Simulation summary

Task: estimate the PBEsol+SOC result for RuCo2Ag [No. 156] (at 3 GPa).
Answer: DOS within ~0.2 eV of EF 0.964 states/eV per atom, max. atomic spin moment ms 1.690 μB and largest absolute orbital contribution to an atom's magnetic moment 0.100 μB

Task: estimate the DFT (r2SCAN) result for Ti2NiAu [No. 99] (+1.2% (100) biaxial strain).
Answer: DOS within ~0.2 eV of EF 0.698 states/eV per atom, average Fermi velocity 3.071 10⁵ m/s, E_strain 2.489 meV atom⁻¹ and half-trace of the in-plane stress tensor (compression negative) 2.157 GPa

Q: What does MS0 give for La2PTe [No. 123] (fixed La2AsTe cell)?
A: The DOS within ~0.2 eV of EF is 0.379 states/eV per atom and the average Fermi velocity is 6.925 10⁵ m/s.

Q: What does rVV10 give for Ca2RuZn3 [No. 166]?
A: The DOS within ~0.2 eV of EF is 0.553 states/eV per atom.

Q: What does HISS give for Ba3Mn2O5 [No. 71] (remark: not the ground state)?
A: The DOS within ~0.2 eV of EF is 0.097 states/eV per atom, the spin polarization around the Fermi energy is 19.13 % and the max. atomic spin moment ms is 3.288 μB.

Task: estimate the hybrid DFT (HSE06) result for Sr4PtAu [No. 123].
Answer: DOS within ~0.2 eV of EF 0.436 states/eV per atom

Task: estimate the TASK result for Ti3SSe5 [No. 156] (at 2 GPa).
Answer: DOS within ~0.2 eV of EF 0.162 states/eV per atom

Q: What does optB86b-vdW give for Pt2AuAl [No. 123] (fixed Pt2CuAl cell)?
A: The DOS within ~0.2 eV of EF is 0.209 states/eV per atom.

Task: estimate the vdW-DF-cx result for IrPt2Al2 [P-3m1] (at 10 GPa).
Answer: DOS within ~0.2 eV of EF 0.233 states/eV per atom

Q: What does AM05 give for B3GaAlSb5 [No. 160]?
A: The DOS within ~0.2 eV of EF is 0.077 states/eV per atom.

Q: What does MS1 give for LaYSbTe [No. 160]?
A: The DOS within ~0.2 eV of EF is 0.408 states/eV per atom and the average Fermi velocity is 6.422 10⁵ m/s.

Task: estimate the DFT (r2SCAN) result for BaAu2Sn2 [I4/mmm] (+3% shear strain between [110] and [001]).
Answer: DOS within ~0.2 eV of EF 0.430 states/eV per atom, E_strain 2.076 meV atom⁻¹ and shear stress 0.878 GPa

Task: estimate the DFT-PBEsol result for VCu2 [No. 191].
Answer: DOS within ~0.2 eV of EF 0.388 states/eV per atom, average Fermi velocity 3.789 10⁵ m/s, GH 89.28 GPa, Young's modulus E in the Hill approximation 231.4 GPa, elastic constant C11 352.6 GPa and elastic constant C12 129.1 GPa

Q: What does DFT (LDA) give for VRhSb [No. 216]?
A: The DOS within ~0.2 eV of EF is 0.905 states/eV per atom, the average Fermi velocity is 1.560 10⁵ m/s, the spin polarization around the Fermi energy is 97.84 % and the max. atomic spin moment ms is 0.971 μB.

Q: What does hybrid DFT (HSE06) give for TiCoAl [No. 107] (uniaxial strain ∥ [001]: -1%)?
A: The DOS within ~0.2 eV of EF is 0.561 states/eV per atom, the average Fermi velocity is 3.067 10⁵ m/s, the E_strain is 0.687 meV atom⁻¹ and the uniaxial stress (+ tensile, − compressive) is -1.581 GPa.

Q: What does DFT (LDA) give for Ni5Si [No. 65]?
A: The DOS within ~0.2 eV of EF is 1.206 states/eV per atom and the max. atomic spin moment ms is 0.001 μB.